Calculated properties

With HSE06, we obtain for intermetallic Au2CuGa in P4/mmm, no. 123 a bulk elastic modulus of 130 GPa. With PBEsol+D3(BJ), we obtain for SrClI in C2/m, no. 12 a bulk elastic modulus of 26 GPa.